Computed values

r2SCAN meta-GGA run on BaAg3Ge in I4mm finished: closest Ag–Ge contact distance = 2.61 Å, closest Ba–Ag contact distance = 3.45 Å
r2SCAN+rVV10 run on HgPdCl6 in P-31c finished: closest Pd–Cl contact distance = 2.33 Å, closest Hg–Cl contact distance = 2.67 Å
r2SCAN+U run on orthorhombic CsTlPuO4 in Imma finished: closest Pu–O contact distance = 1.87 Å, closest Tl–O contact distance = 2.78 Å, closest Cs–O contact distance = 2.91 Å
r2SCAN meta-GGA run on rhombohedral UMo6S8 in R-3 finished: closest Mo–S contact distance = 2.40 Å, closest U–S contact distance = 2.75 Å